Computed values

1. grain-boundary diffusion of Si in the bcc W Σ13 (510)[001] symmetric tilt boundary: DFT-PBEsol (remark: the same calculation in r2SCAN missed its lab check) segregation energy, E_seg, with respect to the most stable bulk site in W (negative for attraction) -1.79 eV